bare W(110), tetrakis(dimethylamido)hafnium adsorbed on a full inhibitor layer of thiophene (bound by thiophene → C4H4S*; 2.7 per nm²), less one molecule per cell,, 1.48 nm² cell, gas at 10 Pa; transition-state theory on optB88-vdW//r2SCAN+rVV10 (remark: not checked against measurements; with estimated vibrations); log10 of the equilibrium fractional coverage of the molecular (non-dissociated) precursor state at 250 °C, ignoring its reactions -4.8
amorphous Al2O3 with 7.2 OH per nm², butyltrihydroxysilane adsorbed, 1.11 nm² cell, gas at 10 Pa; transition-state theory on HSE06-D3(BJ)//r2SCAN+rVV10 (remark: not checked against measurements; one patch of a glass that a learned potential made; the slab has a lower form); log10 of the equilibrium fractional coverage of the molecular (non-dissociated) precursor state at 250 °C, ignoring its reactions 0.0
bare Mo(110), tetrakis(dimethylamido)molybdenum adsorbed on a full inhibitor layer of acetylacetone (enol) (bound by Hacac → C5H7O2* + ½ H2; 3.3 per nm²), less one molecule per cell,, 1.54 nm² cell, gas at 10 Pa; transition-state theory on rev-vdW-DF2//r2SCAN+rVV10 (remark: not checked against measurements; with estimated vibrations); log10 of the equilibrium fractional coverage of the molecular (non-dissociated) precursor state at 250 °C, ignoring its reactions -7.6
amorphous TiO2 with 4.1 OH per nm², HfCl4 adsorbed on a full inhibitor layer of 3-hexyne (bound by hexyne + H* → C6H11*; 2.7 per nm²), 1.46 nm² cell, gas at 10 Pa; transition-state theory on r2SCAN+rVV10 (remark: not checked against measurements; one patch of a glass that a learned potential made; with estimated vibrations); log10 of the equilibrium fractional coverage of the molecular (non-dissociated) precursor state at 250 °C, ignoring its reactions 0.0